DFT results

gold hafnium oxide (AuHfO$_{3}$) [Pmmm, #47]; r2SCAN; volume 14.6 Å³/atom
CdGa$_{6}$GeAs$_{8}$ [Imm2, #44]; r2SCAN; volume 23.5 Å³/atom